compound, symmetry, system, method, remark, result
a-InGaZnO (In:Ga:Zn = 2:1:3), -, "Zn atom (with a share of the trapped electrons; neighbours O at 1.95, 2.02 and 2.03 Å; nearest metal Ga at 2.53 Å; 1.72 Å from the defect) at an O vacancy (charge 0; the missing O was bonded to 1 Ga and 3 Zn; nearest metals Ga at 1.6 Å, Zn at 1.7 Å, Zn at 1.9 Å, Zn at 2.4 Å and Zn at 3.4 Å)", HSE06 ΔSCF on r²SCAN geometries, not checked against measurements; a learned potential made the glass, Zn 2p binding energy relative to the average for zinc in the defect-free film -0.15 eV
one Zn atom filling a single Sc vacancy in the top atomic layer of the Sc-terminated (010) facet of ScSi, -, axes c < a < b, BEEF-vdW on rescaled rev-vdW-DF2 geometries, the same calculation in rev-vdW-DF2 missed its lab check on pure metals, "Zn_Sc defect formation energy with chemical potentials from solid Zn and solid Sc 1.93 eV; seg. energy (ref. like site at depth 4.8 Å, negative favors this site) -0.68 eV"
the aqueous cleavage of the Si-O bond of SiF3-OSiH3 (a cluster model of SiO2) by water, -, "1 further explicit water, in pure water, associative path", B3LYP-D4/C-PCM, this method missed its lab check, Gibbs free energy at 25 °C of the upper point relative to the lower point (points taken from the ωB97M-V barrier) 52.7 kJ mol⁻¹
gaseous Ru(C2H4)(CO)2, -, name: dicarbonyl(ethylene)ruthenium, binary-encounter-Bethe (BEB) theory on G0W0 levels//ωB97X-D3(BJ), not checked against measurements, electron collisional ionisation rate coefficient in a Maxwellian plasma with kT_e = 2 eV 8.9e-16 m³/s; electron collisional ionisation rate coefficient in a Maxwellian plasma with kT_e = 3 eV 5.5e-15 m³/s; electron collisional ionisation rate coefficient in a Maxwellian plasma with kT_e = 5 eV 2.9e-14 m³/s; electron collisional ionisation rate coefficient in a Maxwellian plasma with kT_e = 10 eV 1.4e-13 m³/s
amorphous In-Zn mixed oxide with a molar In-to-Zn ratio of 1:5, -, "Zn atom (bonded to 4 O; 3.77 Å from the defect) at an O vacancy (charge +2; the missing O was bonded to 1 In and 3 Zn; nearest metals Zn at 1.7 Å, Zn at 1.9 Å, Zn at 2.5 Å, In at 2.7 Å and Zn at 3.3 Å)", r²SCAN, such values missed their lab check; a learned potential made the glass; includes a lasting rearrangement of the glass, electric quadrupole interaction constant C_Q(⁶⁷Zn) -22.1 MHz; EFG asymmetry parameter η 0.85
anatase (TiO2), -, "vanadium substitutional on Ti, charge 0, spin 1/2, about Cs symmetry, nucleus: O with 1 V at 1.77 Å and 2 Ti at 2.05 to 2.07 Å, 1.77 Å from the atom with the most spin", r²SCAN on HSE06 geometries, in a test radical the isotropic part was over 25% off the all-electron value, "¹⁷O hyperfine coupling (Axx + Ayy + Azz)/3 9.43 MHz; axial component of the ¹⁷O hyperfine tensor, (A∥ − A_iso)/2 1.78 MHz"
the reaction CHCC* → CCC* + H* on Co/Si-terminated CoSi2(110), -, -, RPBE//rev-vdW-DF2, -, activation energy from the adsorbed reactant 1.53 eV
Ru substituting for Ti at the coincidence interface of C54 TiSi2(001) with Ti-terminated TiN(111), -, "one solute atom per 1.38 nm², matched at 7:19 surface cells, rotated by 4.2°, TiN strained by -3.1% and -3.6%, with a the shortest axis and c the longest", GGA-PBEsol, "the same calculation in r2SCAN missed its lab check; an idealized interface, with no sites tried inside the TiN; the host has moments that may be an artifact; the interface was relaxed in a higher electronic state; the conductor would break within itself first", "Rice-Wang ΔW_sep per solute, solute retained on the cleaved TiN surface (< 0 embrittling) 2.33 eV"
SiHCl3 adsorbed on Si-terminated tetragonal WSi2(112) precovered with 12.9 O per nm², -, 1.24 nm² cell, optB88-vdW//rev-vdW-DF2, the same calculation in rev-vdW-DF2 missed its lab check on clean surfaces; the surface itself rearranges; may include a further rebuilding of the surface, adsorption energy E_ads (negative = bound) -0.66 eV; adsorption energy relative to that on the clean surface (positive = destabilized) -0.16 eV
a shorted capacitor of tetragonal (P4mm) PbZr0.5Ti0.5O3 (001) between Au(001) electrodes, -, "17 cation planes thick, ending in (Zr,Ti)O2, ordered alloy, fcc Au strained to fit the film, abrupt single-domain model", TASK on r²SCAN+rVV10 geometries, the same calculation in HSE06 missed its lab check; sensitive to the k-mesh, n-type Schottky barrier with polarisation pointing away from the interface 2.39 eV; electron barrier height for polarization directed toward the interface 0.99 eV; hole Schottky barrier height with polarization pointing away from the interface 1.03 eV; hole Schottky barrier height with polarization pointing toward the interface 2.43 eV
ordered Hf0.5Zr0.5O2, "Pc, no. 7", "Rh substitutional on Hf, total magnetization (μB): 1 for q = -2, 0 for q = -3, metastable minimum for q = -2", DD-r²SCAN, "the host also self-traps holes; from an extrapolated curve; such barriers missed their lab check, and real ones can be far lower", classical barrier for hole capture at charge state -3 (configuration-coordinate diagram) 2.27 eV
"MgCp2 adsorbed on bare θ-TaN(0001), ending in Ta", -, "intact molecule, surface coverage 1.12 nm^-2", r²SCAN+rVV10, "partly dissociated, with a bond stretched by over 18%; the surface is metastable, as it has a lower form; at best metastable, as a reacted form is lower in r2SCAN+rVV10", "adsorption-induced deformation energy of the surface 0.50 eV; distortion energy of the adsorbate, E_dist,ads 10.12 eV; interaction energy of the deformed adsorbate and surface -15.66 eV; non-local van der Waals contribution to the adsorption energy -1.19 eV"
"solution-phase (water) cleavage of Si-H in cluster Si(GeH3)3-H representing SiGe, by H2O aided by NH3", -, "3 additional explicit water molecules, 1 M etchant, associative mechanism", ωB97M-V/SMD//B3LYP-D4, this method missed its lab check, "Gibbs free energy of activation ΔG‡ at 25 °C for the greatest climb from the reactants or any previously reached minimum 108.3 kJ mol⁻¹; per-bond log10 TST rate (rate in s⁻¹) for 1 M etchant at T = 25 °C -6.2; common logarithm of the per-bond second-order rate constant k2 in L mol⁻¹ s⁻¹ (Eyring theory, 25 °C, infinite dilution) -6.2"
B diffusion along the Σ3(112)[1-10] symmetric tilt GB in bcc W, -, -, GGA-PBEsol, the same calculation in r2SCAN missed its lab check, "diffusion activation energy along [1-10], including any defect formation 2.42 eV; diffusion activation energy along [11-1], including any defect formation 2.77 eV; change in diffusion activation energy from bulk to boundary (direction of lowest activation energy) 0.81 eV; Qgb,min − Q_bulk + E_seg -0.82 eV"
a-HfO2 (6.7 OH/nm²), -, "surface O atom (bonded to H and Hf, and to Al of the adsorbate; donating an H bond to O; level with the adsorbate-free surface's top heavy atom) beside reacted Al(NMe2)3 (turned into C6H19AlN3 (with H from the slab, on Hf and O)), adsorption density 0.84 nm⁻²", r²SCAN on r²SCAN+rVV10 geometries, "one small patch, and a learned potential made the glass; other products may be lower", "Bader atomic charge q(O) in the electronic ground state -1.49 e; net Bader charge of the core-ionized oxygen atom, core-hole charge included -0.86 e"
the reaction SiH2I2* → SiH2I* + I* on Si-terminated IrSi(011) (axes b < a < c) precovered with 5.1 F per nm², -, 1.57 nm² cell, rev-vdW-DF2, this method missed its lab check on clean surfaces' barriers; the clean surface's value is doubtful, difference in gas-referenced transition-state energy between the covered and clean surfaces (covered − clean) 0.16 eV
4H-SiC, -, "F–vacancy complex (F_i–V_Si), charge-state-specific ground-state geometry", r²SCAN, the spin is unsure; not checked against measurements, "lowest eigenvalue of the elastic dipole tensor in charge state -1, with the Fermi level at the VBM (positive for lattice expansion) 7.2 eV; second-largest principal value of the elastic dipole tensor Pij at q = -1 with the Fermi level at the valence band edge (positive sign for expansion) 9.6 eV; highest elastic dipole principal value for the defect with charge -1, Fermi level at the top of the valence band (expansion positive) 13.3 eV"
intermediate in the aqueous cleavage of the Si-O bond of Si(CH3)(OH)2-OSiH3 (a cluster model of a low-k organosilicate) by H3PO4, -, "4 further explicit waters, etchant at 1 mol/L, associative path; at this point: adduct", ωB97M-V/SMD//B3LYP-D4, -, Si(central)–O(leaving) Wiberg index 0.59; IAO charge on the central Si atom 1.78 e; charge of the departing O atom in the intrinsic atomic orbital basis -1.04 e
the reaction NiCp(NO)(g) + 5/2 SiH2I2(g) → NiSi(s) + cyclo[CH(SiI3)CHCHCHCH](g) + 1/2 SiI2(g) + 1/2 I2(g) + NH3(g) + H2O(g), -, -, optB88-vdW//rev-vdW-DF2, "this method missed its lab check, putting depositions too far uphill", ΔEel for the reaction -3.12 eV; reaction Gibbs energy at 200 °C with all gaseous species at partial pressures of 1 bar -2.97 eV; reaction Gibbs energy at 300 °C with all gaseous species at partial pressures of 1 bar -3.01 eV; reaction Gibbs energy at 400 °C with all gaseous species at partial pressures of 1 bar -3.06 eV
reaction of the OH⁻ anion with SiH2(GeH3)–GeH3 (model compound for SiGe) that cleaves the Si–Ge linkage in water, -, "2 additional explicit water molecules, 1 M etchant, associative mechanism", PBE0-D3(BJ)/SMD//B3LYP-D4, this method missed its lab check; the change with temperature is unreliable; ωB97M-V's barriers for Ge and SiGe are far above those from measured etch rates, per-bond log10 TST rate (rate in s⁻¹) for 1 M etchant at T = 80 °C 4.8
"reconstructed (101) surface of α-cristobalite SiO2 with NH2, in which 1.2 NH2 per nm² have been replaced by F", -, surface area of 1.63 nm² per cell, r²SCAN+rVV10, "the surface is metastable, as it has a lower form", mean net atomic charge (Bader) of added F with 1 Si neighbors -0.87 e; average F–Si bond length of added F bonded to 1 Si 1.584 Å
2H-MoTe2, -, "Ca substitutional on Mo, chemical potentials referenced to the elemental phases", r²SCAN+rVV10 with HSE06 band edges, not checked against measurements, defect formation energy at mid-gap 0.57 eV; defect charge state q (EF at midgap) -1 e
dissociative step O2* → 2 O* on the Ru(10-15) slab precovered to 1.2 dmbd nm⁻², -, "1.69 nm² cell, dmbd: 2,3-dimethylbutadiene", RPBE//rev-vdW-DF2, an adsorbed state may be short-lived; it may split as it lands, activation energy from the adsorbed reactant 0.01 eV
insertion channel of the gas-phase SiHCl + MoO2Br2 reaction leading to MoO2(SiHBrCl)Br, -, -, CCSD(T)//ωB97X-D3(BJ), "the same calculation in ωB97M-V missed its lab check on transition metals' reaction enthalpies; a species has a lower, rearranged form", 298 K reaction enthalpy -156.4 kJ mol⁻¹